r²SCAN+rVV10 gives a shorted capacitor of polar (Pca21) HfO2 (001) between Mo(110) electrodes (8 cation planes thick, bcc Mo strained to fit the film, abrupt single-domain model, polarization counted from cubic fluorite, with 1 O removed for each outermost cation at its top interface, polarized away from the top interface) (remark: not checked against measurements) an out-of-plane zero-field polarization of the structure in the film's middle (counted from cubic fluorite) of 60.3 μC/cm², an electric displacement field in the film's middle of 62.2 μC/cm², an out-of-plane strain in the film's middle (relative to the bulk at the same in-plane lattice) of -0.2 % and a mean out-of-plane polar cation-anion offset in the bulk of 0.29 Å.
r²SCAN+rVV10 gives a shorted thin-film capacitor of wurtzite-structured Al$_{0.86}$Sc$_{0.14}$N(0001) with V-terminated VN(111) as top and bottom electrodes (ferroelectric: 8 cation layers, single domain, ordering: zigzag minority-cation chains, electrodes: rock-salt VN strained to the ferroelectric, interfaces: abrupt) (remark: not checked against measurements) an out-of-plane zero-field polarization of the structure in the film's middle (counted from the layered hexagonal structure) of 126.8 μC/cm², an electric displacement field in the film's middle of 129.3 μC/cm², an out-of-plane strain in the film's middle (relative to the bulk at the same in-plane lattice) of 0.3 % and a mean out-of-plane polar cation-anion offset in the bulk of 0.56 Å.
r²SCAN+rVV10 predicts that a shorted capacitor of tetragonal (P42/nmc) HfO2 (100) between RuAl(110) electrodes (8 cation planes thick, clamped to the polar phase's lattice, pseudocubic indices, fourfold axis in the plane along the polar phase's long axis, CsCl-type RuAl strained to fit the film, abrupt single-domain model) (remark: not checked against measurements; the film's middle turned polar) has an out-of-plane zero-field polarization of the structure in the film's middle (counted from cubic fluorite) of 1.2 μC/cm², an electric displacement field in the film's middle of 1.7 μC/cm² and an out-of-plane strain in the film's middle (relative to the bulk at the same in-plane lattice) of -0.2 %.
r²SCAN+rVV10 predicts that a shorted capacitor of wurtzite Al0.67Sc0.33N (0001) on Mo(110) and under Ru(0001) (8 cation planes thick, ordered alloy with zigzag chains of the rarer cation, bcc Mo and hcp Ru strained to fit the film, abrupt single-domain model, polarized away from the top interface) (remark: not checked against measurements) has an out-of-plane zero-field polarization of the structure in the film's middle (counted from the layered hexagonal structure) of 105.3 μC/cm², an electric displacement field in the film's middle of 104.7 μC/cm², an out-of-plane strain in the film's middle (relative to the bulk at the same in-plane lattice) of 0.0 % and a mean out-of-plane polar cation-anion offset in the bulk of 0.50 Å.
r²SCAN+rVV10 gives a wurtzite ZnO(0001) capacitor with Hf(0001) electrodes under short-circuit boundary conditions (thickness 8 cation planes, hcp Hf electrodes strained to the film's lattice, monodomain) (remark: not checked against measurements; an interface reacted; a band edge is near the Fermi level in r2SCAN+rVV10, so carriers may spill into the film) an out-of-plane zero-field polarization of the structure in the film's middle (counted from the layered hexagonal structure) of 85.9 μC/cm².
r²SCAN+rVV10 predicts that a short-circuited capacitor of monoclinic P21/c Hf$_{0.5}$Zr$_{0.5}$O$_{2}$ (001) between Ta-terminated TaN(111) electrodes (8 cation planes thick, ordered alloy, clamped to the polar phase's lattice, twofold axis a along the polar phase's long axis, rock-salt TaN strained to fit the film, abrupt single-domain model) (remark: not checked against measurements) has an out-of-plane zero-field polarization of the structure in the film's middle (counted from cubic fluorite) of 0.0 μC/cm², an electric displacement field in the film's middle of 0.0 μC/cm² and an out-of-plane strain in the film's middle (relative to the bulk at the same in-plane lattice) of 0.1 %.
r²SCAN+rVV10 predicts that a shorted capacitor of wurtzite AlN (0001) between Pt(111) electrodes (8 cation planes thick, fcc Pt strained to fit the film, abrupt single-domain model, with 1 N added for each outermost cation at its top interface, polarized away from the top interface) (remark: not checked against measurements; an electrode reconstructed) has an out-of-plane zero-field polarization of the structure in the film's middle (counted from the layered hexagonal structure) of 133.8 μC/cm², an electric displacement field in the film's middle of 132.5 μC/cm² and an out-of-plane strain in the film's middle (relative to the bulk at the same in-plane lattice) of -0.1 %.
r²SCAN+rVV10 gives a ferroelectric o-phase (Pca21) Hf$_{0.5}$Zr$_{0.5}$O$_{2}$ (001) layer between two grounded Mo (110) contacts (8-cation-layer film, cation-ordered, strained bcc Mo electrodes matching the film, abrupt single domain, cubic fluorite taken as zero polarization, Ta in place of Mo in the top electrode's first plane, the top interface at the head of P) (remark: not checked against measurements) an out-of-plane zero-field polarization of the structure in the film's middle (counted from cubic fluorite) of 51.4 μC/cm², an electric displacement field in the film's middle of 50.5 μC/cm², an out-of-plane strain in the film's middle (relative to the bulk at the same in-plane lattice) of 0.0 % and a mean out-of-plane polar cation-anion offset in the bulk of 0.29 Å.
r²SCAN+rVV10 gives a short-circuited MoN(0001)/Al$_{0.86}$Sc$_{0.14}$N(0001)/MoN(0001) capacitor with a wurtzite film and N-terminated electrodes (8 cation layers, cation-ordered alloy with the minority species in zigzag chains, NiAs-structured MoN strained into lattice match with the film, sharp-interface monodomain model) (remark: not checked against measurements; an electrode reconstructed) an out-of-plane zero-field polarization of the structure in the film's middle (counted from the layered hexagonal structure) of 125.7 μC/cm² and an out-of-plane strain in the film's middle (relative to the bulk at the same in-plane lattice) of 0.2 %.
r²SCAN+rVV10 gives a shorted capacitor of monoclinic (P21/c) Hf0.5Zr0.5O2 (001) between RuAl(110) electrodes (8 cation planes thick, ordered alloy, clamped to the polar phase's lattice, twofold axis a along the polar phase's long axis, CsCl-type RuAl strained to fit the film, abrupt single-domain model) (remark: not checked against measurements) an out-of-plane zero-field polarization of the structure in the film's middle (counted from cubic fluorite) of 0.0 μC/cm², an electric displacement field in the film's middle of 0.0 μC/cm² and an out-of-plane strain in the film's middle (relative to the bulk at the same in-plane lattice) of 0.1 %.
r²SCAN+rVV10 predicts that a wurtzite-phase Al$_{0.67}$Sc$_{0.33}$N(0001) layer between two molybdenum (110) contacts held at the same potential (8 cation planes thick, ordered alloy with zigzag chains of the rarer cation, bcc Mo strained to fit the film, abrupt single-domain model, with Nb in place of the metal of the electrode's first plane at its top interface, polarized away from the top interface) (remark: not checked against measurements) has an out-of-plane zero-field polarization of the structure in the film's middle (counted from the layered hexagonal structure) of 110.7 μC/cm², an electric displacement field in the film's middle of 112.9 μC/cm², an out-of-plane strain in the film's middle (relative to the bulk at the same in-plane lattice) of 0.5 % and a mean out-of-plane polar cation-anion offset in the bulk of 0.50 Å.